Crystal  System  Method  Result
4H-SiC  Si vacancy complexed with a C-on-Si antisite defect, 4H polytype, charge -3, spin 1/2, on the hexagonal site of Si and the quasi-cubic site of Si, about Cs symmetry, nucleus: C with 3 Si at 1.77 to 1.78 Å, 3.42 Å from the atom with the most spin, mean of 2 alike  DD-PBE0 on HSE06 geometries  isotropic HFCC for ¹³C 9.15 MHz; axial component b of the carbon-13 hyperfine tensor (A∥ = a + 2b) 3.42 MHz; ∫(ρ↑ − ρ↓) dV over the atom's Voronoi cell 0.035 electrons
cubic diamond (C)  As–vacancy pair, charge +1, spin 1, about D3d symmetry, nucleus: C with 4 C at 1.54 to 1.56 Å, 1.54 Å from the atom with the most spin, mean of 6 alike  HSE06  isotropic HFCC for ¹³C -3.83 MHz; axial component b of the carbon-13 hyperfine tensor (A∥ = a + 2b) 0.53 MHz; ∫(ρ↑ − ρ↓) dV over the atom's Voronoi cell 0.001 electrons; PAW-sphere s spin population of the atom -0.001 electrons; net p-electron spin within the atom's projector augmented-wave sphere -0.001 electrons